Simulation summary

- monoclinic In₂Te₃ in #8, carriers: both: HSE06 electron mass in HSE06, in the lightest direction 0.22 mₑ, electron mass in HSE06, in the heaviest direction 0.69 mₑ, assured density-of-states mass of the electrons in HSE06 0.50 mₑ, complexity factor of the electrons in HSE06 1.5, assured complexity factor of the electrons in HSE06 1.5, least vertical distance from the electrons' band to the next, near its edge, in HSE06 0.10 eV
- Zr4TiN5 in I4/m: r2SCAN density 6.91 g/cm³, energy above competing phases 49 meV/atom, cohesive energy 7.04 eV/atom, states at Fermi level 0.37 per eV per atom